crystal  symmetry  functional  mean separation ⟨d⟩ between aluminum and its 11 closest neighbors [Å]  mean separation ⟨d⟩ between cadmium and its 11 closest neighbors [Å]
Mn2Al3Cd9  C2  r2SCAN  3.025  3.061